Calculated properties

LiFe(SeO4)Cl in P21/m / r2SCAN+U / electron m* (∥ b): 0.53 m_e / electron effective mass along a direction 15° from [100]: 0.71 m_e / effective mass of electrons at an angle of 15° to the normal of the ab plane: 1.0 m_e
monoclinic ZnAl2VO6 in C2/c / r2SCAN+U / conduction-band effective mass at 2° from the c axis: 2.9 m_e / electron effective mass at 2° from the normal to the bc plane: 4.7 m_e / electron m* (∥ b): 30 m_e